Q: What does r2SCAN+rVV10 give for monoclinic LiTl₂CuSiTe₄ (Cm, no. 8)?
A: The volume per atom is 28.0 Å3/atom.

Q: What does r2SCAN give for Mn2Ir (I4/mmm)?
A: The volume per atom is 14.1 Å3/atom.

Q: What does r2SCAN give for NbMoO2 (Cmc21)?
A: The volume per atom is 12.8 Å3/atom.

Q: What does r2SCAN give for cubic titanium vanadium iron carbide Ti₃VFe₂C (Fd3̄m, no. 227)?
A: The volume per atom is 13.0 Å3/atom.

Task: estimate the r2SCAN+rVV10 result for BaAu2Ge (I-42d).
Answer: volume per atom 27.6 Å3/atom

Q: What does r2SCAN+rVV10 give for BiMoO4 (C2/c)?
A: The volume per atom is 13.2 Å3/atom.

Q: What does r2SCAN+rVV10 give for stannite-type copper cadmium tin sulphide?
A: The volume per atom is 20.9 Å3/atom.

Task: estimate the HSE06 result for MnFeF5 (C2/c).
Answer: volume per atom 13.3 Å3/atom